a van der Waals stack of 5 WS₂ monolayers arranged as AbA BaB AbA BaB AbA (stacking order: bottom → top, anions: uppercase) was studied in optB86b-vdW (remark: not checked against measurements), where its a (fixed at the monolayer value) equals 3.168 Å, its binding energy per interface between layers equals 25.41 meV/Å^2, its Δφ (electrostatic potential in vacuum, above minus below) equals 0.0 mV and its 2D polarization P_z (+z upward, normal to the layers) equals 0.000 pC/m.

a stack of α-In2Se3-type Ga2Se3 (fourfold side up), α-In2Se3-type Ga2Se3 (fourfold side down) and α-In2Se3-type Ga2Se3 (fourfold side down) (bottom to top) in AcBbA BcCaB CaAbC stacking (sites lettered from the bottom, anions in capitals) was studied in optB86b-vdW (remark: not checked against measurements), where its a (fixed at the monolayer value) equals 3.800 Å.